Simulation summary

compound	method	shortest C-Ir distance (adsorbate C, surface Ir) [Å]	shortest O-Ir distance (adsorbate O, surface Ir) [Å]	intra-adsorbate C–C bond length [Å]	r_max(C–O), adsorbate-internal bonds [Å]
CC(O)O adsorbed on Ir(100)	rev-vdW-DF2	2.08	2.05	1.52	1.35